{"formula": "(001)-oriented PdBiSb surface", "sg": "P-1", "case": "19.0 Å thick", "xc": "PBE", "WF [eV]": 3.94}
{"formula": "BiSbTe₃", "sg": "Immm", "xc": "PBE", "unit-cell parameter a [angstrom]": 4.557, "b [angstrom]": 6.429, "c lattice constant [angstrom]": 22.64, "ρ [g/cc]": 7.147, "nearest-neighbor distance averaged over all atoms [angstrom]": 3.146, "shortest nearest-neighbor distance [angstrom]": 3.126}